- Ge [Fd-3m], perfect 60° dislocation, Burgers vector 1/2⟨110⟩, line along ⟨110⟩, glide plane (111), core structure: shuffle set, reconstructed, split or spread over 6 Å, dipole array with cores 18 Å apart: DFT (r2SCAN) (remark: not checked against measurements; the cell has little or no gap, so it may not be converged) minimum bond angle in the dislocation core 82 °, maximum bond angle at the dislocation core 159 °
- silicon carbide [F-43m], perfect dislocation of 60° character, Burgers vector 1/2⟨110⟩, line along ⟨110⟩, glide plane (111), core structure: Si core: glide set, with a 5/7 ring and its core atoms paired along the line; C core: glide set, with a 5/7 ring and a single period, dipole array with cores 15 Å apart: DFT (r2SCAN) (remark: not checked against measurements) θ_min at the Si core 82 °, θ_max at the Si core 141 °, (ΔV/V_bulk)_min of the atomic Voronoi cells at the Si core -9.1 %, max. ΔV/V_bulk of the atomic Voronoi cells at the Si core 25.5 %
- gallium phosphide [F-43m], perfect dislocation of 60° character, Burgers vector 1/2⟨110⟩, line along ⟨110⟩, glide plane (111), core structure: glide set, with a 5/7 ring and a single period, dipole array with cores 19 Å apart: DFT (r2SCAN) (remark: not checked against measurements) θ_min at the Ga core 93 °, θ_max at the Ga core 143 °, (ΔV/V_bulk)_min of the atomic Voronoi cells at the Ga core -6.7 %, max. ΔV/V_bulk of the atomic Voronoi cells at the Ga core 18.7 %